Calculated properties

[r2SCAN] Rh2CoSeS3 (R-3m): D(E) averaged from about 0.4 eV below to about 0.4 eV above E_F = 0.613 states/eV per atom
[r²SCAN+SOC] HfZrMoRh (P4mm): D(E) averaged from about 0.4 eV below to about 0.4 eV above E_F = 0.755 states/eV per atom
[HSE06] Sn2Si4CGe5 (R3), O_i^{0} center, 24-atom cell: D(E) averaged from about 0.4 eV below to about 0.4 eV above E_F = 0.046 states/eV per atom
[HSE06] AlB2-type MgB2: D(E) averaged from about 0.4 eV below to about 0.4 eV above E_F = 0.161 states/eV per atom
[r2SCAN] Ga3Zn4Ba2Si (P-4m2), V_Ga^{0} center (4-fold site), 30-atom cell: D(E) averaged from about 0.4 eV below to about 0.4 eV above E_F = 0.409 states/eV per atom
[r²SCAN+D3(BJ)] TiZrTe4 (C2/m): D(E) averaged from about 0.4 eV below to about 0.4 eV above E_F = 0.377 states/eV per atom
[rev-vdW-DF2] AlYGe (I4/mmm), Cd_Al center, 1 in 10: D(E) averaged from about 0.4 eV below to about 0.4 eV above E_F = 0.414 states/eV per atom
[r2SCAN] Ga4Ni3RuY2 (P-4m2): D(E) averaged from about 0.4 eV below to about 0.4 eV above E_F = 0.548 states/eV per atom